Pd2Si (space group P31m, no. 157), neutral Si vacancy defect (site 1 of 2), 27-atom cell, Pd-rich growth conditions | PET-OMat-S (machine-learned potential) | formation enthalpy: 0.0 eV
Cd4Hg2Se5S (space group P3m1) | DFT-PBEsol | highest Γ-point phonon frequency of the simulation cell: 269.5 cm^-1 | alloy formation enthalpy from the P3m1 parent compounds Cd2HgS3 and Cd2HgSe3: 0.307 meV per atom
ordered In0.75Ga0.25Sb (space group P-43m, no. 215) | PET-MAD-S 1.6 (machine-learned potential) | mean atomic volume: 33 Å³/atom
CoPdNi, (11-20) film, about 8 Å thick, with Fe for the outermost Pd | DFT-r2SCAN | net spin moment: 1.3 μB per atom
Cs2Se (space group Pnma), neutral Se interstitial, 24-atom cell, Cs-rich | DFT-PBE (remark: doubtful: it includes the strain energy of another functional's geometry) | formation enthalpy: 3.3 eV
TaNbO5 (space group Pmc21, no. 26), F dopant on an O site (next to 1 Nb and 2 Ta), substitution level 1/20 | DFT (LDA) | calculated largest Eg near the Fermi energy: 1.825 eV | calculated HOMO-LUMO gap: 0.000 eV
Pt3Au (space group Pm-3m) | EAM (force field) | mean atomic volume: 16 Å³/atom
ordered Ga0.2Al0.8P (space group Imm2, no. 44), (100)-oriented surface, 7.8 Å thick film | PBEsol+D3(BJ) | E_vac − E_VBM: 5.7 eV
SrGaSiH (space group P3m1, no. 156), (11-20)-oriented surface, 4.2 Å thick film | DFT-PBE | calculated lowest direct bandgap: 1.134 eV
ordered Zn0.5Cd0.5SeO3 (space group P21/c, no. 14) | DFT-PBEsol | mass per unit volume: 5.809 g/cm^3 | average nearest-neighbor distance ⟨dNN⟩: 1.824 angstrom | lattice parameter a: 5.152 angstrom | lattice parameter b: 6.093 angstrom | c-axis lattice parameter: 9.369 angstrom | lattice angle β of the conventional cell: 122.9 deg
Ga2AlPAs2 (space group Imm2, no. 44), neutral Ga on the Al site, pure-element reservoirs, 30-atom supercell | MACE-MPA-0 (machine-learned potential) | formation enthalpy: 0.3 eV
MgGaAlO4 (space group Imma, no. 74), neutral interstitial H, simulation box of 28 atoms | DFT-PBEsol | maximum atomic displacement in the host lattice: 0.282 angstrom
ordered Sn0.2Si0.3Ge0.5 (space group Cm, no. 8), neutral Ge vacancy defect (site 4 of 5), simulation box of 30 atoms | optB86b-vdW (remark: doubtful) | total magnetic moment per cell: 0.462 μB | largest local spin magnetic moment μ_spin: 0.056 μB
KBa4Sb3O (space group Fmmm, no. 69), Sr dopant on a Ba site, substitution level 1/16 | r2SCAN+D3(BJ) (remark: doubtful: it includes the strain energy of another functional's geometry) | substitution energy E_sub: 0.1 eV
Ca2Mg4AsBi3 (space group P3m1) | DFT-PBEsol | Hill shear modulus: 25.94 GPa | polycrystalline Young's modulus (Hill): 64.31 GPa | C11: 76.75 GPa | C12: 29.34 GPa
CrB-type NiB, (001)-oriented surface, 6.0 Å thick film | DFT-PBE | electron work function: 5.2 eV
YScCu2 (space group P4/mmm, no. 123) | WC (remark: doubtful: it includes the strain energy of another functional's geometry) | alloy formation enthalpy from the Pm-3m parent compounds YCu and ScCu: 30.62 meV per atom
ordered W0.5Mo0.5Si2 (space group Cmmm, no. 65), (100)-oriented surface, 4.6 Å thick film | DFT-PBE | density of states within about 0.2 eV of the Fermi energy: 0.729 states/eV per atom
orthorhombic Ni3Sb, (100)-oriented surface, 4.3 Å thick film | DFT-PBE (remark: doubtful) | density of states within about 0.2 eV of the Fermi energy: 1.135 states/eV per atom
rutile RuO2, (100)-oriented surface, 6.7 Å thick film | DFT-PBE | electron work function: 5.6 eV; vs lab value: RuO2 (P42/mnm): work function 4.9 eV
WGe2 (space group I4/mmm, no. 139), (101)-oriented surface, 9.3 Å thick film | DFT-r2SCAN | density of states within about 0.2 eV of the Fermi energy: 0.382 states/eV per atom
LaRhGe3 (space group Fmm2, no. 42), neutral Ge vacancy defect (4-fold site), (110) biaxial strain ε = +1.2% (indexed on the ordered crystal's axes), 25 atoms per cell | DFT-PBEsol | average displacement of first-nearest-neighbor atoms away from the defect site: 0.005 angstrom | maximum atomic displacement in the host lattice: 0.089 angstrom
Ge5Si (space group Imm2, no. 44), (010)-oriented surface, 6.1 Å film with H-terminated surfaces | DFT-PBE | calculated bandgap: 1.2 eV
Au3AgIn (space group P3m1, no. 156), Sn dopant on an In site, substitution level 1/6 | DFT-PBEsol | density of states within about 0.4 eV of the Fermi energy: 0.329 states/eV per atom